First-principles data

At the r2SCAN level, Nb substituting for Ta (site 2 of 3) in Ta5Rh (space group P4/mmm) (1 in 20) shows a density of states within about 0.4 eV of the Fermi energy of 0.787 states/eV per atom.
At the HSE06 level, the (11-20) surface of ScS (space group P63/mmc) (9.0 Å film) shows a vacuum work function of 2.71 eV.
At the HSE06 level, bismuth substituting for tellurium in ordered CdSe0.5Te0.5 (space group I-42d, #122) (1 of 8 replaced) (remark: doubtful) shows a calculated max. energy gap near EF of 0.596 eV and a total magnetic moment per cell of 1 μB.
At the EV93 level, a neutral interstitial carbon atom in Ca2Ni4ZnP3 (space group P-4m2, #115) (30 atoms/cell) shows a density of states within about 0.4 eV of the Fermi energy of 0.468 states/eV per atom.
At the HSE06 level, an YScRuAg(110) slab (space group P4mm, #99) (11.7 Å thick) (remark: doubtful: it includes the strain energy of another functional's geometry) shows an E_surf of 1.42 J m-2.
According to HSE06, Sr3AlO (space group Pm-3m, #221) has a formation energy from the elements of -1.16 eV/atom.
At the HSE06 level, tantalum substituting for calcium in CaGa4O7 (space group C2/c, #15) (1 of 4 replaced) (remark: doubtful: it includes the strain energy of another functional's geometry) shows an energy of substitution of 6.34 eV.
According to LDA, a neutral Sb-on-In antisite (site 5 of 6) in In6P4AsSb (space group P3m1) (36-atom cell, from the pure elements) (remark: doubtful: it includes the strain energy of another functional's geometry) has a formation enthalpy of 1.77 eV.